DFT results

According to r2SCAN+rVV10, UY$_2$K$_2$Se$_6$ (C2/m) has a formation energy of -1.90 eV per atom. According to r2SCAN+rVV10, In$_3$Tl$_2$CsI$_6$ (C2/m) has a theoretical band gap of 1.84 eV. According to r2SCAN+rVV10 shifted to the HSE06 gap, RbCdAuS2 (Pcca) has a refractive index at long wavelengths of 2.24, an electronic permittivity of 5.00, a refractive index at 589 nm of 2.34, a birefringence at long wavelengths of 0.037, a birefringence at 589 nm of 0.036 and a Abbe number of 15. At the r²SCAN level, La2Ag4InGa3 (P-4m2) shows an interband ε2 (0.5 eV) of 66, an interband ε2 (0.75 eV) of 39, an interband ε2 (1 eV) of 24, an interband ε2 (1.25 eV) of 24, an interband ε2 (1.5 eV) of 18 and an interband ε2 (2 eV) of 13. At the r2SCAN+U level, CoCaTeO$_6$ (Cc) shows a sizes of spin moments (with spin-orbit coupling, Co) of 0.91 μB and a net spin moment (with spin-orbit coupling) of 1.00 μB per formula unit. According to r²SCAN, RuLi$_6$H$_8$ (Fm$\bar{3}$m) has an electron effective mass of 0.50 electron masses. At the r²SCAN level, uranium(IV) oxysulfide (P2$_1$3) shows a magnetisation of 0.42 T. At the r2SCAN+rVV10 level, ZnLa$_5$Te$_4$ (I4/m) shows a colour CIELAB (L*) of 56, a colour CIELAB (a*) of 16, a colour CIELAB (b*) of 5 and a colour CIELAB (C*) of 16. At the r²SCAN level, Ga$_4$Co$_5$Mn (P4/mmm) shows an absorption of a small sphere in water (400 to 700 nm) of 15 μm²/μm³ and an absorption of a small sphere in water (700 to 1350 nm) of 6.4 μm²/μm³. At the r²SCAN level, Al$_2$ZnZr (P4/mmm) shows an elastic constant (C11) of 222 GPa, an elastic constant (C12) of 60.9 GPa, an elastic constant (C13) of 55.0 GPa, an elastic constant (C33) of 221 GPa, an elastic constant (C44) of 85.6 GPa and an elastic constant (C66) of 94.6 GPa. At the r2SCAN+rVV10 level, RhMn$_3$Te$_8$ (R$\bar{3}$m) shows a mean Bader charge (Mn) of 0.83 e, a mean Bader charge (Rh) of -0.14 e and a mean Bader charge (Te) of -0.29 e. At the r²SCAN level, Rh$_2$TaSc (P4/mmm) shows a formation energy of -0.71 eV per atom. According to r²SCAN, PdCu$_2$Si (I$\bar{4}$m2) has a width of hyperbolic range of 0.00 eV and a mean interband ε2 from 800 to 2500 nm of 21. At the r2SCAN+rVV10 shifted to the HSE06 gap level, CuC$_6$H$_8$O$_4$·2H$_2$O (P$\bar{1}$) shows a refractive index at 589 nm (at 35° from a) of 1.54, a refractive index at 589 nm (at 53° from b) of 1.66 and a refractive index at 589 nm (at 38° from c) of 1.67. According to r²SCAN, TiZrCS (P$\bar{3}$m1) has a states at the Fermi level per eV per atom of its element (Zr 4d) of 0.23, a states at the Fermi level per eV per atom of its element (Ti 3d) of 0.44, a states at the Fermi level per eV per atom of its element (C 2p) of 0.025 and a states at the Fermi level per eV per atom of its element (S 3p) of 0.030. At the r²SCAN level, Ta$_2$PbCs$_2$O$_7$ (Imm2) shows an electron density of states mass of 1.8 m_e, an effective density of conduction states at 300 K of 6e+19 per cm³, a distance to the next conduction band of 0.04 eV, a hole mass of 1.9 m_e, a hole density of states mass of 3.3 m_e and an effective density of valence states at 300 K of 1.5e+20 per cm³. According to r2SCAN+rVV10, PaCs$_8$O$_6$ (R$\bar{3}$) has a states at Fermi level with spin-orbit coupling of 0.13 per eV per atom. At the r²SCAN level, Sn$_4$Fe (P4/mmm) shows an electrons per atom (filled shells, Fe 3d) of 6.8, a band centre from the Fermi level (filled shells, Fe 3d) of -2.98 eV, an electrons per atom (filled shells, Sn 5s) of 1.5, a band centre from the Fermi level (filled shells, Sn 5s) of -7.44 eV, an electrons per atom (filled shells, Sn 5p) of 2.6 and a band centre from the Fermi level (filled shells, Sn 5p) of -3.45 eV. According to r²SCAN, CuNiSr (P$\bar{6}$m2) has a mean Bader basin volume (Sr) of 19.3 Å³, a mean Bader basin volume (Ni) of 21.8 Å³ and a mean Bader basin volume (Cu) of 21.4 Å³. According to r²SCAN, PtCoVTa (Pmmm) has a largest spin moment within a sphere of 1.21 μB. At the r²SCAN level, Ga$_4$Pt$_2$ScCa (Amm2) shows a quadrupole coupling size (Sc) of 16.4 MHz and a highest NQR line (Sc) of 3.19 MHz. According to HSE, C$_{11}$H$_{12}$N$_2$O (P2$_1$) has a theoretical band gap of 4.50 eV. At the r²SCAN level, AlZrHf$_2$N (Cmcm) shows a shear modulus of 105 GPa, a Young's modulus of 258 GPa, a Poisson ratio of 0.23, a density of 9.62 g/cm³, a hydrostatic bulk modulus of 157 GPa and a universal anisotropy index of 0.22. At the r²SCAN level, Na2Sn(PO4)2 (P-3) shows an electron effective mass of 0.64 electron masses.